DFT results

Calculations on carbon at the arsenic position in Ga3Al3As2Sb4 (space group Pmm2) (1 in 8) with hybrid DFT (HSE06) yield a theoretical maximum bandgap in the neighbourhood of the Fermi energy of 0.609 eV and a theoretical HOMO-LUMO energy gap ΔE_HL of 0.000 eV.

Calculations on a (1 0 1)-oriented ordered Li2S0.5Se0.5 surface (space group P4/mmm) (6.7 Å film) with DFT (r2SCAN) yield an electron affinity χ of 0.93 eV.

With DFT (r2SCAN), we obtain for platinum at the silver position in chalcopyrite AgGaS2 (space group I-42d) (12.5% Pt) a total spin moment per cell of 0.998 μ_B and a highest spin magnetic moment among all atomic sites of 0.534 μ_B.

With hybrid DFT (HSE06), we obtain for Sc3Zn4Si2 (space group P-62m) a N(E) within ~0.2 eV of E_F of 0.278 states/eV per atom.

Calculations on a neutral germanium-site vacancy (site 1 of 3) in PbGe4O9 (space group C2) (28-atom cell) with revM11 yield a total spin moment per cell of 0.000 μ_B and a highest spin magnetic moment among all atomic sites of 0.389 μ_B.

With hybrid DFT (HSE06), we obtain for Sr2Ni4Mg3Zn3 (space group Cmmm) a formation enthalpy of -0.12 eV/atom.

Calculations on Zr substituting for Gd in GdNiAl (space group P-62m) (1 in 9) with DFT (PBEsol) yield a lattice parameter a of 6.822 Å, a cell parameter along the c axis of 3.905 Å, an average distance from the dopant site to its 11 nearest neighbors of 2.924 Å and a ΔV/V (per-atom volumes) of -1.413 %.

With DFT (LDA), we obtain for AgNiTe2 (space group R-3m) a N(E) within ~0.4 eV of E_F of 0.570 states/eV per atom.

With r²SCAN+rVV10, we obtain for Cl substituting for Se (site 4 of 4) in TiSnPt2Se8 (space group P-1) (1 in 16) a N(E) within ~0.4 eV of E_F of 0.230 states/eV per atom.

Calculations on a (11-20)-oriented Fe5Co surface (space group P-3m1) (5.9 Å film) with hybrid DFT (HSE06) yield a theoretical energy band gap of 0.00 eV.

Calculations on a (1 1 0)-oriented Zr5TaZn4 surface (space group P4/mmm) (4.7 Å film) with r²SCAN+D3(BJ) (remark: doubtful) yield a N(E) within ~0.2 eV of E_F of 1.200 states/eV per atom.

With hybrid DFT (HSE06), we obtain for LaCrSe3 (space group Pnma) a theoretical energy band gap of 0.27 eV.

Calculations on AgLiCdSiSe3S (space group P1) with DFT (r2SCAN) yield a median optical transition energy E_med of 5.840 eV and a formation energy referenced to the I-4 phases of AgLiCdSiS4 and AgLiCdSiSe4 of 2.115 meV atom⁻¹.

With BEEF-vdW, we obtain for a neutral sodium-site vacancy (site 1 of 2) in Na2SrSnI6 (space group R3) (40-atom cell, from the pure elements) (remark: doubtful: it includes the strain energy of another functional's geometry) an energy of formation of 3.15 eV.

Calculations on Zr3N2S (space group P63/mmc) with DFT (r2SCAN) yield a lattice parameter a of 3.291 Å and a cell parameter along the c axis of 17.68 Å.

With DFT (r2SCAN), we obtain for a neutral zirconium-site vacancy (site 2 of 2) in Zr2Ti2NbN5 (space group R3m) (40-atom cell) an average outward displacement of the defect's nearest neighbors of 0.061 Å.

With DFT (PBEsol), we obtain for a neutral Ti vacancy (site 5 of 5) in Zr2Ti6Si7Ge (space group Cm) (32-atom cell, from the pure elements) an energy of formation of 3.60 eV.

With DFT (r2SCAN), we obtain for a (1 0 0)-oriented TaNbWSi6 surface (space group Fmm2) (4.6 Å film) a theoretical energy band gap of 0.00 eV.

With DFT (LDA), we obtain for Cl substituting for S (site 3 of 3) in TaMo3S6Se2 (space group P-6m2) (1 in 18) a N(E) within ~0.4 eV of E_F of 0.384 states/eV per atom.

Calculations on strontium at the barium position in BaPt3 (space group R-3m) (1 in 8) with BEEF-vdW yield a N(E) within ~0.4 eV of E_F of 0.484 states/eV per atom.

Calculations on a neutral hydrogen interstitial defect in CaPt2Zn (space group C2/m) (36-atom cell) with DFT (r2SCAN) yield a N(E) within ~0.4 eV of E_F of 0.329 states/eV per atom.

With DFT (PBEsol), we obtain for a neutral titanium antisite on the ruthenium site in Ti2RuPt5 (space group Pbam) (32-atom cell, from the pure elements) an energy of formation of -0.64 eV.

With HSE03, we obtain for the (110) surface of PtNi4Cu4 (space group I4/mmm) (10.7 Å film) a theoretical energy band gap of 0.00 eV.

Calculations on a neutral carbon interstitial defect in Rh3Zn (space group P63/mmc) (24-atom cell) with DFT (r2SCAN) yield a N(E) within ~0.4 eV of E_F of 0.935 states/eV per atom.

Calculations on a (0 0 1)-oriented AuCu2 surface (space group I41/amd) (5.7 Å film) with r²SCAN+rVV10+SOC (remark: doubtful) yield a vacuum work function of 4.89 eV.

With rev-vdW-DF2, we obtain for a neutral nitrogen interstitial defect in SrPdRhGe2 (space group P4/nmm) (30-atom cell, from the pure elements) (remark: doubtful: it includes the strain energy of another functional's geometry) an energy of formation of 0.74 eV.

Calculations on a (10-10)-oriented CaY3 surface (space group P63/mmc) (12.6 Å film) with SevenNet-l3i5 (machine-learned potential) yield a specific surface energy of 0.38 J m-2.

Calculations on scheelite-type YVO4 with DFT (r2SCAN) yield a theoretical maximum bandgap in the neighbourhood of the Fermi energy of 3.143 eV and a theoretical HOMO-LUMO energy gap ΔE_HL of 3.143 eV. When YVO4 (I41/amd) is measured, the band gap is 3.8 eV.

With vdW-DF2, we obtain for platinum at the cobalt position in Co2AlSi2 (space group P-3m1) (1 in 12) a N(E) within ~0.4 eV of E_F of 0.341 states/eV per atom.

Calculations on RuSn5Pb3 (space group P-62m) with DFT (PBEsol) yield a N(E) within ~0.4 eV of E_F of 0.570 states/eV per atom, a shear modulus (VRH average) of 12.08 GPa, an E_VRH of 33.83 GPa, a stiffness matrix element C11 of 66.03 GPa, a stiffness matrix element C12 of 52.87 GPa and a stiffness matrix element C13 of 49.85 GPa.

Calculations on Y9ZrIn6 (space group P1) (middle pair) with r²SCAN+SOC yield a N(E) within ~0.4 eV of E_F of 0.845 states/eV per atom.

With DFT (r2SCAN), we obtain for antimony at the arsenic position in Pa3As4 (space group I-43d) (1 in 16) a substitution energy E_sub of 1.26 eV.